NaBa2TcN4 [Pmmn, no. 59] was studied in r2SCAN, where its V_zz(Na) equals -0.82 ×10²¹ V/m², its asymmetry parameter η of the Na EFG tensor equals 0.84, its magnitude of C_Q(Na) equals 2.06 MHz, its frequency of the uppermost Na NQR line equals 1.14 MHz, its V_zz(Ba) equals 12.1 ×10²¹ V/m² and its asymmetry parameter η of the Ba EFG tensor equals 0.82.
BaMgGa2 [P21/m, no. 11] was studied in r2SCAN, where its CIE 1976 lightness equals 77, its CIELAB a* (+ red, − green) equals 2, its color parameter b* equals -3 and its CIELAB chroma equals 4.